Relaxed structures from a DFT study of In on B's site at the As core of the 90° Shockley partial in BAs (F-43m)

They can include metastable forms and reference structures, such as a clean host or a free molecule. Learned potentials proposed many of the starting structures, and made any amorphous part.

The defect in the dipole's cell (As288B287In, charge -2), relaxed in r2SCAN:
576
Lattice="16.5858 -16.6472 0.0114 18.557 16.6472 -0.0169 0 0 13.5337" pbc="T T T"
As 17.353 -14.209 0.025
B 19.258 -13.498 0.026
As 13.297 -11.443 0.015
As 19.161 -11.427 0.019
B 15.248 -10.737 0.02
B 21.074 -10.707 0.013
As 15.21 -8.653 0.015
As 21.038 -8.657 0.01
B 17.165 -7.965 0.014
As 17.178 -5.889 0.015
As 22.97 -5.938 0.004
B 24.908 -5.305 0.021
B 7.256 -5.165 0.009
B 13.265 -5.17 0.009
B 19.136 -5.204 0.012
As 24.926 -3.282 0.023
As 30.629 -3.19 0.016
As 7.192 -3.075 0.004
As 13.34 -3.085 0.011
As 19.21 -3.132 0.013
B 26.836 -2.6 0.035
B 21.17 -2.45 0.006
B 3.222 -2.431 0.026
B 15.351 -2.413 0.012
As 21.333 -0.374 -0.003
As 32.36 -0.403 -0.003
As 15.563 -0.339 0.025
B 1.011 0.35 0.038
B 17.543 0.35 0.01
As 17.777 2.423 0.012
As 6.501 2.49 0.008
As 12.063 2.557 0.025
B 19.763 3.115 0.008
B 13.997 3.182 0.011
As 25.828 5.117 0.003
As 14.074 5.232 0.008
As 19.88 5.191 0.008
B 16.017 5.907 0.006
B 21.864 5.873 0.008
As 10.253 7.983 -0.009
As 16.051 7.968 0.006
As 21.902 7.959 0.006
B 12.19 8.65 0.008
B 17.994 8.66 0.003
B 23.873 8.653 0.006
As 12.179 10.692 0.017
As 17.978 10.73 0.002
As 23.86 10.75 0.002
B 14.099 11.4 0.001
B 19.917 11.43 0.002
As 19.845 13.506 0.004
B 15.951 14.168 -0.002
As 3.006 -0.339 0.069
B 6.751 0.395 0.08
B 11.603 0.573 0.3
B 9.953 0.568 0.995
As 9.331 2.545 1.528
As 10.304 -3.004 1.592
B 7.368 5.971 1.644
As 14.439 -14.23 1.714
B 16.356 -13.508 1.717
As 16.246 -11.433 1.711
As 22.048 -11.396 1.695
B 12.285 -10.729 1.709
B 18.179 -10.734 1.709
As 18.139 -8.663 1.706
As 12.264 -8.637 1.701
As 23.935 -8.647 1.679
B 8.285 -7.955 1.708
B 20.076 -7.968 1.703
B 25.879 -8 1.696
B 14.229 -7.945 1.709
As 25.876 -5.974 1.701
As 14.238 -5.861 1.709
As 20.085 -5.907 1.704
As 8.288 -5.832 1.697
B 27.797 -5.276 1.723
B 16.215 -5.187 1.709
B 22.027 -5.235 1.697
B 10.281 -5.122 1.651
As 22.078 -3.175 1.7
As 27.792 -3.229 1.734
As 4.25 -3.104 1.72
As 16.29 -3.11 1.714
B 24.016 -2.53 1.704
B 29.691 -2.489 1.711
B 6.204 -2.363 1.731
B 12.385 -2.351 1.685
B 18.272 -2.426 1.708
As 24.091 -0.458 1.693
As 18.443 -0.351 1.714
As 29.426 -0.431 1.698
B 20.42 0.336 1.698
B 33.258 0.328 1.696
B 14.688 0.366 1.73
As 26.347 2.174 1.731
As 14.893 2.442 1.705
As 20.706 2.406 1.702
As 3.656 2.454 1.711
In 28.743 2.834 1.701
B 16.852 3.127 1.706
B 22.738 3.074 1.7
B 5.529 3.196 1.691
B 11.18 3.311 1.686
As 16.959 5.199 1.699
As 22.841 5.163 1.7
As 11.206 5.314 1.692
As 28.823 5.358 1.695
B 24.845 5.828 1.706
B 13.142 5.942 1.696
B 18.922 5.891 1.699
As 13.159 7.98 1.698
As 18.964 7.966 1.697
As 24.873 7.952 1.698
B 15.09 8.664 1.695
B 20.923 8.661 1.697
As 15.072 10.719 1.694
As 20.912 10.744 1.696
B 16.999 11.416 1.694
B 22.866 11.456 1.696
As 16.93 13.479 1.691
B 18.841 14.196 1.694
As 18.639 16.288 1.699
As 12.726 -0.281 1.77
B 26.04 0.175 1.791
B 3.98 0.375 1.773
As 6.043 -0.264 1.871
As 9.847 -0.235 3.03
B 9.405 -2.296 3.293
B 8.356 3.282 3.25
As 8.336 5.303 3.314
As 17.358 -14.207 3.412
B 13.478 -13.522 3.441
B 19.261 -13.492 3.41
As 13.301 -11.444 3.402
As 19.162 -11.425 3.401
B 15.251 -10.738 3.402
B 21.079 -10.719 3.394
As 15.213 -8.655 3.399
As 21.042 -8.664 3.392
As 9.264 -8.644 3.423
B 17.167 -7.966 3.398
B 22.971 -7.98 3.377
B 11.253 -7.944 3.391
As 17.18 -5.891 3.398
As 22.971 -5.941 3.386
As 11.258 -5.828 3.373
B 24.912 -5.315 3.385
B 13.254 -5.155 3.402
B 19.137 -5.204 3.397
B 7.308 -5.105 3.4
As 24.92 -3.296 3.386
As 30.644 -3.193 3.392
As 13.307 -3.06 3.412
As 19.211 -3.134 3.398
As 7.299 -2.97 3.395
B 21.169 -2.454 3.395
B 3.206 -2.434 3.404
B 15.334 -2.406 3.411
As 21.312 -0.378 3.396
As 32.385 -0.401 3.402
As 2.987 -0.341 3.42
B 30.44 0.232 3.388
B 23.257 0.279 3.387
B 1.015 0.351 3.401
B 11.789 0.398 3.445
B 17.535 0.352 3.426
As 17.779 2.425 3.401
As 23.632 2.352 3.448
As 12.025 2.485 3.374
As 6.479 2.56 3.397
B 13.972 3.145 3.393
B 19.766 3.116 3.398
As 25.83 5.116 3.416
As 14.062 5.211 3.387
As 19.883 5.194 3.392
B 16.01 5.894 3.39
B 21.869 5.879 3.391
B 27.826 5.902 3.417
B 10.255 5.974 3.376
As 10.255 7.997 3.385
As 16.046 7.958 3.386
As 21.911 7.97 3.388
B 12.194 8.654 3.388
B 17.99 8.654 3.389
B 23.888 8.672 3.388
As 12.186 10.692 3.393
As 17.976 10.724 3.386
As 23.887 10.784 3.384
B 14.106 11.398 3.389
B 19.912 11.426 3.387
As 19.838 13.501 3.385
B 15.964 14.168 3.388
B 26.826 -2.6 3.456
As 15.537 -0.332 3.451
B 25.697 2.978 3.481
As 30.195 2.276 3.614
As 26.566 -0.603 3.668
B 6.933 0.565 3.697
B 8.575 0.561 4.405
As 24.258 -0.558 4.943
As 9.194 2.526 4.928
As 10.291 -3.002 5.044
B 7.376 5.959 5.031
As 14.481 -14.218 5.121
B 16.387 -13.502 5.121
As 16.253 -11.43 5.098
As 22.046 -11.386 5.093
B 12.293 -10.749 5.091
B 18.184 -10.73 5.095
As 12.257 -8.654 5.081
As 18.142 -8.661 5.091
As 23.94 -8.649 5.065
B 14.226 -7.958 5.088
B 20.08 -7.968 5.085
B 25.875 -7.983 5.084
B 8.28 -7.94 5.104
As 25.874 -5.953 5.089
As 14.238 -5.872 5.087
As 20.089 -5.908 5.086
As 8.285 -5.83 5.095
B 27.81 -5.305 5.101
B 16.217 -5.193 5.09
B 22.032 -5.237 5.079
B 10.274 -5.12 5.071
As 27.8 -3.278 5.118
As 22.085 -3.187 5.082
As 4.23 -3.122 5.088
As 16.299 -3.117 5.093
B 24.026 -2.57 5.071
B 29.672 -2.526 5.087
B 6.162 -2.366 5.086
B 18.283 -2.427 5.092
B 12.336 -2.345 5.125
As 18.473 -0.353 5.106
As 29.541 -0.442 5.057
B 20.445 0.34 5.095
B 33.303 0.338 5.083
B 3.859 0.371 5.127
As 26.998 2.324 5.118
As 14.877 2.442 5.096
As 20.695 2.413 5.101
As 3.654 2.461 5.093
B 16.847 3.123 5.091
B 22.698 3.092 5.109
B 29 3.067 5.147
B 5.534 3.216 5.094
B 11.13 3.182 5.06
As 11.178 5.24 5.062
As 16.957 5.198 5.085
As 22.835 5.176 5.089
As 28.893 5.167 5.078
B 13.121 5.907 5.076
B 18.922 5.887 5.085
B 24.841 5.851 5.09
As 13.147 7.957 5.076
As 18.963 7.963 5.081
As 24.869 7.964 5.084
B 15.086 8.644 5.076
B 20.922 8.655 5.081
As 15.076 10.698 5.072
As 20.907 10.737 5.078
B 17 11.412 5.08
B 22.859 11.443 5.077
As 16.938 13.48 5.077
B 18.852 14.196 5.082
As 18.68 16.291 5.092
As 5.808 -0.284 5.176
As 12.492 -0.256 5.247
B 27.569 0.282 5.207
B 14.568 0.374 5.155
As 8.681 -0.263 6.408
B 9.137 -2.325 6.668
As 21.423 -0.378 6.746
B 23.462 0.294 6.721
B 30.422 0.285 6.742
As 23.741 2.362 6.748
B 8.354 3.261 6.661
As 8.327 5.288 6.717
As 17.372 -14.205 6.807
B 19.272 -13.492 6.802
As 13.299 -11.448 6.786
As 19.169 -11.421 6.787
B 15.251 -10.739 6.788
B 21.081 -10.698 6.781
As 9.282 -8.678 6.782
As 15.209 -8.656 6.783
As 21.048 -8.645 6.778
B 11.258 -7.963 6.77
B 17.167 -7.964 6.783
B 22.983 -7.959 6.761
As 11.272 -5.855 6.753
As 17.182 -5.888 6.783
As 22.991 -5.911 6.771
B 24.936 -5.256 6.782
B 7.255 -5.16 6.782
B 13.264 -5.174 6.778
B 19.144 -5.2 6.78
As 24.97 -3.206 6.789
As 30.65 -3.229 6.762
As 7.191 -3.072 6.775
As 13.34 -3.087 6.781
As 19.225 -3.127 6.782
B 26.916 -2.588 6.83
B 3.224 -2.43 6.797
B 15.352 -2.414 6.783
B 21.197 -2.448 6.774
As 32.377 -0.377 6.763
As 3.016 -0.338 6.846
As 15.567 -0.34 6.8
B 17.551 0.35 6.788
B 1.03 0.352 6.82
B 6.751 0.396 6.847
As 17.777 2.423 6.787
As 30.005 2.365 6.82
As 6.504 2.491 6.774
As 12.061 2.557 6.792
B 25.831 3.005 6.769
B 19.762 3.114 6.789
B 31.961 3.119 6.783
B 13.994 3.183 6.777
As 25.851 5.124 6.764
As 14.073 5.233 6.773
As 19.882 5.19 6.78
B 27.847 5.841 6.764
B 16.016 5.908 6.774
B 21.867 5.873 6.781
B 10.252 5.952 6.751
As 10.253 7.982 6.757
As 16.051 7.967 6.772
As 21.903 7.959 6.777
B 12.195 8.637 6.769
B 17.993 8.66 6.772
B 23.873 8.653 6.776
As 12.187 10.671 6.776
As 17.979 10.729 6.772
As 23.86 10.751 6.771
B 14.11 11.371 6.76
B 19.918 11.43 6.772
As 19.847 13.505 6.775
B 15.952 14.176 6.762
As 27.224 -0.586 7.052
B 11.601 0.573 7.067
B 9.951 0.569 7.762
As 29.483 -0.56 8.338
As 9.33 2.544 8.295
As 23.936 -8.644 8.446
B 10.281 -5.123 8.418
As 10.304 -3.005 8.359
B 7.37 5.973 8.411
As 14.432 -14.22 8.483
B 16.359 -13.503 8.485
As 16.251 -11.43 8.478
As 22.051 -11.393 8.462
B 12.264 -10.786 8.474
B 18.185 -10.729 8.476
As 12.24 -8.674 8.467
As 18.145 -8.657 8.473
B 8.292 -7.964 8.474
B 14.215 -7.969 8.475
B 20.085 -7.958 8.47
B 25.877 -7.997 8.46
As 25.874 -5.969 8.469
As 14.231 -5.874 8.476
As 20.1 -5.894 8.47
As 8.29 -5.836 8.464
B 27.811 -5.332 8.49
B 16.213 -5.193 8.476
B 22.049 -5.212 8.465
As 27.812 -3.315 8.519
As 4.25 -3.104 8.489
As 16.294 -3.113 8.48
As 22.121 -3.145 8.47
B 29.708 -2.586 8.457
B 24.075 -2.485 8.479
B 6.203 -2.359 8.5
B 12.384 -2.352 8.452
B 18.284 -2.427 8.475
As 18.485 -0.354 8.475
As 24.257 -0.402 8.468
As 12.724 -0.281 8.537
B 20.497 0.334 8.462
B 33.251 0.339 8.466
B 3.989 0.376 8.545
B 14.684 0.367 8.496
As 26.746 2.31 8.504
As 14.888 2.444 8.472
As 20.738 2.405 8.467
As 3.67 2.456 8.479
B 28.884 2.974 8.465
B 16.845 3.129 8.472
B 22.78 3.065 8.468
B 5.538 3.199 8.458
B 11.178 3.31 8.453
As 28.835 5.114 8.46
As 16.957 5.201 8.467
As 22.858 5.159 8.465
As 11.205 5.313 8.459
B 24.863 5.827 8.473
B 13.141 5.94 8.463
B 18.92 5.892 8.467
As 24.878 7.949 8.464
As 13.159 7.974 8.465
As 18.962 7.967 8.465
B 15.091 8.658 8.464
B 20.922 8.662 8.464
As 15.074 10.711 8.463
As 20.911 10.745 8.465
B 16.996 11.418 8.462
B 22.865 11.456 8.464
As 16.923 13.486 8.459
B 18.837 14.197 8.463
As 18.636 16.29 8.473
As 6.048 -0.262 8.64
B 26.234 0.281 8.58
As 9.846 -0.234 9.796
B 8.358 3.281 10.018
B 22.974 -7.973 10.144
As 11.258 -5.834 10.137
B 9.405 -2.295 10.059
As 32.297 -0.382 10.13
B 30.261 0.289 10.116
As 29.973 2.372 10.11
As 12.024 2.485 10.141
B 19.766 3.114 10.149
B 31.945 3.109 10.145
As 8.336 5.302 10.081
B 10.254 5.973 10.142
As 23.888 10.784 10.15
As 17.37 -14.205 10.168
B 19.27 -13.49 10.171
As 13.292 -11.455 10.165
As 19.165 -11.423 10.167
B 15.247 -10.745 10.166
B 21.082 -10.716 10.16
As 9.28 -8.681 10.163
As 15.209 -8.662 10.165
As 21.045 -8.66 10.159
B 11.252 -7.953 10.153
B 17.166 -7.968 10.164
As 17.183 -5.891 10.163
As 22.977 -5.932 10.155
B 24.915 -5.297 10.155
B 13.252 -5.159 10.167
B 19.144 -5.2 10.161
B 7.307 -5.101 10.161
As 24.945 -3.269 10.167
As 30.637 -3.21 10.175
As 13.307 -3.063 10.176
As 19.227 -3.127 10.163
As 7.299 -2.969 10.159
B 26.861 -2.603 10.198
B 3.204 -2.435 10.171
B 15.335 -2.407 10.174
B 21.193 -2.443 10.162
As 21.391 -0.371 10.173
As 2.987 -0.342 10.187
As 15.542 -0.333 10.208
B 23.377 0.286 10.191
B 1.014 0.353 10.167
B 11.787 0.399 10.211
B 17.546 0.351 10.178
As 17.78 2.425 10.158
As 23.717 2.352 10.19
As 6.482 2.56 10.165
B 25.82 3.003 10.218
B 13.97 3.147 10.16
As 25.846 5.12 10.187
As 14.06 5.213 10.156
As 19.885 5.192 10.153
B 27.845 5.836 10.161
B 16.008 5.895 10.158
B 21.873 5.877 10.151
As 10.253 7.995 10.151
As 16.045 7.96 10.156
As 21.911 7.969 10.151
B 12.196 8.641 10.16
B 17.988 8.655 10.155
B 23.888 8.67 10.152
As 12.187 10.671 10.171
As 17.973 10.726 10.153
B 14.102 11.385 10.159
B 19.91 11.426 10.153
As 19.835 13.501 10.152
B 15.94 14.179 10.15
As 26.65 -0.589 10.353
B 6.935 0.565 10.465
B 8.576 0.561 11.173
As 9.195 2.526 11.697
As 14.467 -14.219 11.84
B 16.378 -13.507 11.847
As 12.256 -8.654 11.846
As 23.937 -8.653 11.831
B 25.873 -7.988 11.849
B 8.279 -7.941 11.842
As 8.285 -5.831 11.845
B 22.029 -5.235 11.848
B 10.274 -5.121 11.832
As 10.292 -3.003 11.808
As 29.466 -0.446 11.848
B 20.44 0.34 11.842
B 33.247 0.335 11.836
As 20.694 2.412 11.84
B 22.695 3.091 11.832
B 28.987 3.071 11.797
B 11.13 3.182 11.828
As 11.177 5.241 11.83
As 16.958 5.197 11.849
As 22.834 5.174 11.847
As 28.888 5.168 11.849
B 13.12 5.907 11.847
B 18.922 5.886 11.847
B 7.375 5.956 11.797
As 18.963 7.962 11.845
As 24.868 7.963 11.846
B 15.083 8.648 11.848
B 20.922 8.654 11.845
As 15.069 10.706 11.849
As 20.907 10.736 11.843
B 16.994 11.416 11.843
B 22.859 11.442 11.841
As 16.927 13.485 11.842
B 18.843 14.196 11.844
As 18.649 16.288 11.837
As 16.248 -11.433 11.859
As 22.044 -11.388 11.86
B 12.29 -10.75 11.854
B 18.181 -10.732 11.859
As 18.14 -8.662 11.856
B 14.224 -7.959 11.854
B 20.078 -7.969 11.851
As 25.866 -5.961 11.856
As 14.238 -5.872 11.852
As 20.088 -5.908 11.853
B 27.801 -5.306 11.87
B 16.217 -5.193 11.854
As 27.781 -3.279 11.884
As 22.089 -3.18 11.854
As 4.229 -3.123 11.854
As 16.299 -3.117 11.855
B 24.03 -2.566 11.86
B 29.648 -2.521 11.853
B 6.162 -2.367 11.851
B 18.283 -2.427 11.851
B 12.336 -2.345 11.889
As 24.293 -0.544 11.882
As 18.472 -0.352 11.855
As 5.808 -0.285 11.942
B 27.531 0.29 11.933
B 3.859 0.371 11.891
B 14.569 0.373 11.914
As 26.988 2.328 11.887
As 14.877 2.442 11.859
As 3.653 2.46 11.858
B 16.848 3.122 11.851
B 5.533 3.215 11.86
B 24.839 5.85 11.855
As 13.146 7.958 11.851
As 12.492 -0.256 12.01
As 8.681 -0.264 13.175
As 30.188 2.274 13.317
B 9.137 -2.326 13.434
B 8.353 3.261 13.429
B 13.471 -13.523 13.522
As 9.264 -8.644 13.524
B 11.257 -7.955 13.532
B 22.969 -7.976 13.527
As 11.272 -5.85 13.517
As 26.604 -0.594 13.521
B 30.418 0.226 13.511
B 23.3 0.276 13.503
As 23.638 2.349 13.49
B 25.695 2.977 13.498
As 8.327 5.288 13.484
B 27.822 5.904 13.511
B 10.252 5.953 13.518
